## TlAgUS3 [Cmcm]
r2SCAN+rVV10 results
volume: 24.4 Å³/atom

## YPuO4 [P4/mmm]
r2SCAN shifted to the HSE06 gap results
refractive index at long wavelengths: 2.51
electronic permittivity: 6.28
refractive index at 589 nm: 3.17
birefringence at long wavelengths: 0.201
birefringence at 589 nm: 0.746
onset of direct absorption at 1 per μm: 1.93 eV